Task: estimate the optB88-vdW//rev-vdW-DF2 result for the reaction Ir(acac)2* → Ir(CH3C(O)CHC(CH2)O)(acac)* + H* on Al/Ir-terminated IrAl(110) (acac: acetylacetonate) (remark: this method puts whole depositions too far uphill).
Answer: energy change of the surface reaction, each species adsorbed on its own -0.54 eV

Q: What does optB88-vdW//rev-vdW-DF2 give for the reaction RuO(cymene)* → Ru(cymene)* + O* on Ru(0001) (cymene: p-cymene) (remark: this method puts whole depositions too far uphill)?
A: The energy change of the surface reaction, each species adsorbed on its own is -0.56 eV.

Q: What does ωB97M-V//r2SCAN+rVV10 give for the reaction O-H* + MoCp2H2 → O-MoH(C5H5)2* + H2 (MoCp2H2 = bis(cyclopentadienyl)dihydridomolybdenum) on β-Si3N4(0001) with 6.0 OH and 6.0 NH per nm² (1.50 nm² cell) (remark: not checked against measurements; the slab has a lower form)?
A: The energy change of reaction from isolated reactants to adsorbed products is -0.60 eV, the net reaction energy with reactants and products at infinite separation is -0.52 eV and the byproduct desorption energy, E_des is 0.09 eV.

Q: What does optB88-vdW//r2SCAN+rVV10 give for the reaction HfCp2Cl2 → C10H9Cl2Hf* + H* (by C-H scission; HfCp2Cl2 = dichlorobis(cyclopentadienyl)hafnium) on clean copper (111) surface (in-plane cell area 0.88 nm²) (remark: not checked against measurements)?
A: The energy change of reaction from isolated reactants to adsorbed products is -0.17 eV.

Task: estimate the RPBE//rev-vdW-DF2 result for the reaction Al(Me-amd)Cl* → Al(Me-amd)* + Cl* on Al-terminated RuAl(100) (Me-amd: N,N'-dimethylacetamidinate) (remark: this method puts whole depositions too far uphill).
Answer: energy change of the surface reaction, each species adsorbed on its own 0.25 eV

Q: What does rev-vdW-DF2 give for CH2N_ads → HCN_ads + H_ads on aluminum-terminated Al3Ta(110) (remark: not checked against measurements)?
A: The energy change of the surface reaction, each species adsorbed on its own is 0.99 eV.

Task: estimate the rev-vdW-DF2 result for the surface step NH3* + O* ⟶ NH2* + OH* on θ-CuAl2(001) terminated by Al (remark: not checked against measurements).
Answer: energy change of the surface reaction, each species adsorbed on its own 0.28 eV

Q: What does r2SCAN+rVV10//rev-vdW-DF2 give for the reaction SiCl2OH* → SiClOH* + Cl* on Si-terminated hexagonal MoSi2(10-11) (remark: not checked against measurements)?
A: The energy change of the surface reaction, each species adsorbed on its own is -0.44 eV.

Task: estimate the RPBE//rev-vdW-DF2 result for CH2C(a) → CH2(a) + C(a), CoSi2(111), Si termination (remark: not checked against measurements; the surface itself rearranges).
Answer: energy change of the surface reaction, each species adsorbed on its own 1.05 eV

Q: What does optB88-vdW//rev-vdW-DF2 give for the reaction CF3C(O)2CHC(CF3)O* → hfac* + O* on Rh(111) (hfac: hexafluoroacetylacetonate) (remark: not checked against measurements)?
A: The energy change of the surface reaction, each species adsorbed on its own is -0.79 eV.

Q: What does r2SCAN+rVV10 give for the reaction O-H* + Ru(PhEt)(Et-chd) → O-Ru(PhEt)(Et-chd·H)* (Ru(PhEt)(Et-chd) = (1-ethyl-1,4-cyclohexadiene)(ethylbenzene)ruthenium) on hydroxylated ZrO2(-111) in the monoclinic phase, with 4.5 bridging OH/nm² (in-plane cell area 1.33 nm²) (remark: not checked against measurements)?
A: The energy change of reaction from isolated reactants to adsorbed products is -0.36 eV.

Q: What does rev-vdW-DF2//r2SCAN+rVV10 give for the etch step (*Si)SiF3 + HF(g) + NH3(g) → *SiH + NH3(g) + SiF4(g) (HF breaking the last Si-Si back bond, with NH3 as the proton's relay; once the site has reacted with 2 HF) on Si(110), with one H on each top Si atom (1.25 nm² cell) (remark: not checked against measurements; may include the relief of strain in an etched pit)?
A: The reaction energy ΔEr (free reactants → free products) is -2.44 eV, the reaction energy ΔEr (free reactants to adsorbed products, desorption excluded) is -2.82 eV and the energy cost of releasing both volatile products from the surface into the gas phase is 0.38 eV.

Q: What does RPBE//r2SCAN+rVV10 give for the reaction SiH2Cl* → SiH2* + Cl* (decomposition of an adsorbed fragment; the group's Cl moves to a surface Ge atom that is three or more bonds from its site, and its Si atom bonds to a surface Ge atom that is two bonds from its site) at the two atoms of one dimer (Ge-SiH2Cl and Sn-Cl) on otherwise clean Ge(001)-2×1 (2.56 nm² cell) (remark: not checked against measurements)?
A: The ΔE_rxn, product at the best site found is 0.17 eV.

Q: What does rev-vdW-DF2 give for the reaction AlO* → Al* + O* on Mo(111) (remark: this method puts whole depositions too far uphill)?
A: The energy change of the surface reaction, each species adsorbed on its own is 0.02 eV.

Q: What does optB88-vdW//rev-vdW-DF2 give for the reaction CH3C(CH2)2NH2* → CH3C(CH)(CH2)NH2* + H* on Mo/N-terminated β-Mo2N(001) (remark: not checked against measurements)?
A: The energy change of the surface reaction, each species adsorbed on its own is 0.09 eV.

Task: estimate the rev-vdW-DF2 on r2SCAN+rVV10 geometries result for the reaction Si-O + H2O → Si-OH + H-O of one molecule with one Si-O bond in organosilicate glass (SiCOH) with one methyl group to three Si (modelled as Si30C10O55H30) (mean over 3 typical bonds) (remark: the same calculation in r2SCAN+rVV10 missed its lab check on reaction energies; the glass is a bond-switching model).
Answer: overall reaction energy from the free gas molecule and guest-free glass to the product (negative if downhill) 0.34 eV